amorphous Al2O3 with 7.2 OH per nm², reaction [C2H3O2]* + Ru(EtCp)2 → EtCp* + [C2H3O2]Ru(EtCp)* (Ru(EtCp)2 = bis(ethylcyclopentadienyl)ruthenium) at a full inhibitor layer of acetic acid (bound by AcOH + OH* → C2H3O2* + H2O; 5.4 per nm²), 1.11 nm² cell, gas at 10 Pa / transition-state theory on HSE06-D3(BJ)//r2SCAN+rVV10 (remark: not checked against measurements; crowded by its periodic images; from a constrained structure, not a true saddle; one patch of a glass that a learned potential made; the reference layer relaxed to a lower form; the slab has a lower form; with estimated vibrations) / Arrhenius activation energy of the reaction from the adsorbed state (250 °C) 5.50 eV / log10 of the rate constant of the reaction from the adsorbed state in s⁻¹ (250 °C) -41.1
In-doped wurtzite AlN (25% of cations replaced), dopants in full columns along [0001], stress-free Al$_{36}$In$_{12}$N$_{48}$ supercell, lowest-barrier unconstrained polarization reversal pathway found in 48 f.u. / DFT-LDA (remark: not checked against measurements) / switching barrier 98.1 meV per formula unit
a free-standing (101) film of 5 cation layers cut from tetragonal (P42/nmc) Hf0.5Zr0.5O2, indexed on a 3.6 × 3.6 × 5.2 Å cell, Hf and Zr in alternate planes, with 3 H2O taken up on each face per 45 Å² cell / r2SCAN on r2SCAN+rVV10 geometries (remark: not checked against measurements) / energy of the crystal that it was cut from relative to the bulk monoclinic (P21/c) phase 114.1 meV per cation
bare monoclinic ZrO2(-111), surface O atom (bonded to 2 Zr, and to B of the adsorbate; level with the adsorbate-free surface's top heavy atom) beside reacted B2H6 (rearranged), coverage 0.75 per nm² / r2SCAN on r2SCAN+rVV10 geometries (remark: other products may be lower) / Bader charge of O (ground state) -1.47 e / Bader charge of O (with the core hole, counting its charge) -0.88 e
one added water molecule (whole or as two hydroxyls) in amorphous In-Zn oxide (In:Zn = 1:5), mean over sites beside voids, Fermi level at the conduction band minimum, against water vapour / HSE06 (relaxed in HSE06) (remark: a learned potential made the glass; not checked against measurements, and a related check on crystals missed; without dispersion) / formation energy (charge 0, as two hydroxyls) -0.97 eV / formation energy (charge 0, as a whole molecule) -0.03 eV
Mo (110), bare, reaction MoCp2H2 → MoH(C5H5)2* + H* (MoCp2H2 = bis(cyclopentadienyl)dihydridomolybdenum) at a full inhibitor layer of acetic acid (bound by AcOH → C2H3O* + O* + ½ H2; 3.9 per nm²), supercell area of 1.54 nm² / r2SCAN+rVV10 (remark: not checked against measurements; a higher saddle may lie on the way; a spectator ligand has slipped on or left its metal) / transition-state energy (relative to the separated reactants) -0.07 eV / activation barrier (from the adsorbed state) 0.05 eV / shift of the transition-state energy by the inhibitor (inhibited less uninhibited surface, each at its best site) 3.20 eV
an isolated pair of neutral As and Sn atoms, lowest electronic state found, the interaction energy over the bare nuclei's repulsion / scalar-relativistic r2SCAN (remark: not checked against measurements) / screening function (2.2 Å apart) -0.000216
isolated system of one neutral xenon atom and one neutral cesium atom, lowest-energy state found, with respect to the isolated atoms / scalar-relativistic LDA (remark: not checked against measurements) / interaction energy (1.4 Å apart) 92.43 eV / interaction energy (1.5 Å apart) 68.38 eV / interaction energy (1.6 Å apart) 51.35 eV / interaction energy (1.8 Å apart) 28.30 eV / interaction energy (2 Å apart) 15.48 eV / interaction energy (2.2 Å apart) 8.442 eV